Calculated properties

[RPBE + Boltzmann transport with electron-phonon scattering] delta-AuSn in P63/mmc (remark: the same calculation in r2SCAN missed its lab check): phonon-limited electrical resistivity along a at 295 K = 11.9 micro-ohm cm, phonon-limited electrical resistivity along c at 295 K = 17.1 micro-ohm cm, phonon-limited resistivity 3/Tr(σ) at 295 K = 13.3 micro-ohm cm, phonon-limited electron mean free path at 295 K, calculated as ρλ divided by the phonon-limited resistivity = 8.62 nm
[r²SCAN + Boltzmann transport] PdAl2 in Fm-3m (remark: this method missed its lab check): electron-phonon resistivity ρe-ph at T = 295 K = 6.27 micro-ohm cm, electron-phonon resistivity ρe-ph at T = 373 K = 8.14 micro-ohm cm, electron-phonon resistivity ρe-ph at T = 673 K = 15.1 micro-ohm cm
[r²SCAN + SOC + Boltzmann transport] B2 OsAl (remark: the same calculation in r2SCAN missed its lab check): electron-phonon resistivity ρe-ph at T = 295 K = 7.75 micro-ohm cm, electron-phonon resistivity ρe-ph at T = 373 K = 9.98 micro-ohm cm, electron-phonon resistivity ρe-ph at T = 673 K = 18.4 micro-ohm cm
[r²SCAN + Boltzmann transport with electron-phonon scattering] LaNi2Si in R-3m (remark: this method missed its lab check): phonon-limited electrical resistivity along a at 295 K = 12.2 micro-ohm cm, phonon-limited electrical resistivity along c at 295 K = 47.1 micro-ohm cm, phonon-limited resistivity 3/Tr(σ) at 295 K = 16.2 micro-ohm cm, phonon-limited electron mean free path at 295 K, calculated as ρλ divided by the phonon-limited resistivity = 6.90 nm
[r²SCAN + Boltzmann transport with electron-phonon scattering] delta′-dititanium nitride (remark: this method missed its lab check): phonon-limited electrical resistivity along a at 295 K = 34.8 micro-ohm cm, phonon-limited electrical resistivity along c at 295 K = 44.8 micro-ohm cm, phonon-limited resistivity 3/Tr(σ) at 295 K = 37.6 micro-ohm cm, phonon-limited electron mean free path at 295 K, calculated as ρλ divided by the phonon-limited resistivity = 4.82 nm
[RPBE + Boltzmann transport] CsCl-type RhZn (remark: the same calculation in r2SCAN missed its lab check): electron-phonon resistivity ρe-ph at T = 295 K = 5.62 micro-ohm cm, electron-phonon resistivity ρe-ph at T = 373 K = 7.27 micro-ohm cm, electron-phonon resistivity ρe-ph at T = 673 K = 13.5 micro-ohm cm
[r²SCAN + Boltzmann transport with electron-phonon scattering] D022 tantalum trialuminide in I4/mmm (remark: this method missed its lab check): phonon-limited electrical resistivity along a at 295 K = 23.1 micro-ohm cm, phonon-limited electrical resistivity along c at 295 K = 25.1 micro-ohm cm, phonon-limited resistivity 3/Tr(σ) at 295 K = 23.7 micro-ohm cm, phonon-limited electron mean free path at 295 K, calculated as ρλ divided by the phonon-limited resistivity = 25.3 nm
[r²SCAN + SOC + Boltzmann transport] Ni3Sn-type MoRh3 (remark: the same calculation in r2SCAN missed its lab check): phonon-limited electrical resistivity along a at 295 K = 20.6 micro-ohm cm, phonon-limited electrical resistivity along c at 295 K = 20.1 micro-ohm cm, phonon-limited electrical resistivity at 295 K, averaged over directions = 20.4 micro-ohm cm
[r²SCAN + Boltzmann transport with electron-phonon scattering] MnP-type platinum monogermanide in Pnma, axes b < a < c (remark: this method missed its lab check): phonon-limited electrical resistivity along a at 295 K = 27.4 micro-ohm cm, phonon-limited electrical resistivity along b at 295 K = 17.3 micro-ohm cm, phonon-limited electrical resistivity along c at 295 K = 24.4 micro-ohm cm, phonon-limited resistivity 3/Tr(σ) at 295 K = 22.2 micro-ohm cm, phonon-limited electron mean free path at 295 K, calculated as ρλ divided by the phonon-limited resistivity = 8.22 nm
[r²SCAN + Boltzmann transport] YNi2Ge2 in I4/mmm (remark: this method missed its lab check): phonon-limited electrical resistivity along a at 295 K = 29.1 micro-ohm cm, phonon-limited electrical resistivity along c at 295 K = 15.1 micro-ohm cm, phonon-limited electrical resistivity at 295 K, averaged over directions = 22.2 micro-ohm cm
[RPBE + Boltzmann transport with electron-phonon scattering] hexagonal PtPb (remark: the same calculation in r2SCAN missed its lab check): phonon-limited electrical resistivity along a at 295 K = 18.0 micro-ohm cm, phonon-limited electrical resistivity along c at 295 K = 34.3 micro-ohm cm, phonon-limited resistivity 3/Tr(σ) at 295 K = 21.4 micro-ohm cm, phonon-limited electron mean free path at 295 K, calculated as ρλ divided by the phonon-limited resistivity = 4.94 nm
[r²SCAN + Boltzmann transport with electron-phonon scattering] TiP-type hafnium phosphide (remark: this method missed its lab check): phonon-limited electrical resistivity along a at 295 K = 23.6 micro-ohm cm, phonon-limited electrical resistivity along c at 295 K = 41.3 micro-ohm cm, phonon-limited resistivity 3/Tr(σ) at 295 K = 27.5 micro-ohm cm, phonon-limited electron mean free path at 295 K, calculated as ρλ divided by the phonon-limited resistivity = 9.17 nm
[r²SCAN + Boltzmann transport] PtIn2 in Fm-3m (remark: this method missed its lab check): electron-phonon resistivity ρe-ph at T = 295 K = 5.66 micro-ohm cm, electron-phonon resistivity ρe-ph at T = 373 K = 7.21 micro-ohm cm, electron-phonon resistivity ρe-ph at T = 673 K = 13.1 micro-ohm cm
[PBEsol + Boltzmann transport with electron-phonon scattering] B19 WIr in Pmma, axes b < a < c (remark: the same calculation in r2SCAN missed its lab check): phonon-limited electrical resistivity along a at 295 K = 9.94 micro-ohm cm, phonon-limited electrical resistivity along b at 295 K = 9.89 micro-ohm cm, phonon-limited electrical resistivity along c at 295 K = 10.4 micro-ohm cm, phonon-limited resistivity 3/Tr(σ) at 295 K = 10.1 micro-ohm cm, phonon-limited electron mean free path at 295 K, calculated as ρλ divided by the phonon-limited resistivity = 7.47 nm
[PBEsol + Boltzmann transport] aluminum diboride in P6/mmm (remark: the same calculation in r2SCAN missed its lab check): phonon-limited electrical resistivity along a at 295 K = 3.68 micro-ohm cm, phonon-limited electrical resistivity along c at 295 K = 3.20 micro-ohm cm, phonon-limited electrical resistivity at 295 K, averaged over directions = 3.51 micro-ohm cm
[RPBE + Boltzmann transport] Ag2ScAl in Fm-3m (remark: the same calculation in r2SCAN missed its lab check): electron-phonon resistivity ρe-ph at T = 295 K = 19.6 micro-ohm cm, electron-phonon resistivity ρe-ph at T = 373 K = 25.0 micro-ohm cm, electron-phonon resistivity ρe-ph at T = 673 K = 44.9 micro-ohm cm
[PBEsol + Boltzmann transport] NiAs-type CuSn in P63/mmc (remark: the same calculation in r2SCAN missed its lab check): phonon-limited electrical resistivity along a at 295 K = 4.91 micro-ohm cm, phonon-limited electrical resistivity along c at 295 K = 6.57 micro-ohm cm, phonon-limited electrical resistivity at 295 K, averaged over directions = 5.36 micro-ohm cm
[r²SCAN + Boltzmann transport with electron-phonon scattering] Li2AuGe in F-43m (remark: this method missed its lab check): electron-phonon resistivity ρe-ph at T = 295 K = 12.7 micro-ohm cm, phonon-limited electron mean free path at 295 K, calculated as ρλ divided by the phonon-limited resistivity = 8.64 nm
[PBEsol + Boltzmann transport] LiCu2Ge in Fm-3m (remark: the same calculation in r2SCAN missed its lab check): electron-phonon resistivity ρe-ph at T = 295 K = 6.64 micro-ohm cm, electron-phonon resistivity ρe-ph at T = 373 K = 8.54 micro-ohm cm, electron-phonon resistivity ρe-ph at T = 673 K = 15.7 micro-ohm cm
[PBEsol + Boltzmann transport with electron-phonon scattering] LiPt in P-6m2 (remark: the same calculation in r2SCAN missed its lab check): phonon-limited electrical resistivity along a at 295 K = 3.46 micro-ohm cm, phonon-limited electrical resistivity along c at 295 K = 11.0 micro-ohm cm, phonon-limited resistivity 3/Tr(σ) at 295 K = 4.48 micro-ohm cm, phonon-limited electron mean free path at 295 K, calculated as ρλ divided by the phonon-limited resistivity = 22.7 nm
[r²SCAN + Boltzmann transport] L12 Al3Lu in Pm-3m (remark: this method missed its lab check): electron-phonon resistivity ρe-ph at T = 295 K = 6.77 micro-ohm cm, electron-phonon resistivity ρe-ph at T = 373 K = 8.91 micro-ohm cm, electron-phonon resistivity ρe-ph at T = 673 K = 17.0 micro-ohm cm
[r²SCAN + Boltzmann transport] Ca2Pd3Ge in R-3m (remark: this method missed its lab check): phonon-limited electrical resistivity along a at 295 K = 17.5 micro-ohm cm, phonon-limited electrical resistivity along c at 295 K = 8.74 micro-ohm cm, phonon-limited electrical resistivity at 295 K, averaged over directions = 13.1 micro-ohm cm
[r²SCAN + Boltzmann transport] Ni3Si in Pm-3m (remark: this method missed its lab check): electron-phonon resistivity ρe-ph at T = 295 K = 35.2 micro-ohm cm, electron-phonon resistivity ρe-ph at T = 373 K = 42.3 micro-ohm cm, electron-phonon resistivity ρe-ph at T = 673 K = 58.5 micro-ohm cm
[r²SCAN + Boltzmann transport with electron-phonon scattering] Heusler Cu2HfAl in Fm-3m (remark: this method missed its lab check): electron-phonon resistivity ρe-ph at T = 295 K = 12.9 micro-ohm cm, phonon-limited electron mean free path at 295 K, calculated as ρλ divided by the phonon-limited resistivity = 9.19 nm